compound & system & theory & remark & log10 of the uptake rate on Ru(0001) over that on SiOCH (150 °C) & log10 of the uptake rate on Ru(0001) over that on SiOCH (250 °C) & log10 of the uptake rate on Ru(0001) over that on SiOCH (350 °C) \\
\hline
clean Ru(0001) vs. methylated amorphous SiO$_2$ as a proxy for SiOCH, with Si-CH$_3$ and OH densities of 2.8 and 1.4 nm⁻² & initial uptake of RuO4 after the inhibitor benzotriazole (100 Pa; a layer with a one-molecule gap in each cell wherever it stays), partial pressure of the precursor: 10 Pa & transition-state theory on rev-vdW-DF2//r2SCAN+rVV10 (no better than guessing on published processes) & this method missed its lab check on sticking probabilities; first steps on ideal surfaces, not a film's selectivity; one patch of a glass that a learned potential made; the slab may have a lower form; this approach missed its lab check on selectivity; uptake on Ru(0001) may be too high; uptake on SiOCH may be too low & 13.8 & 11.9 & 10.6 \\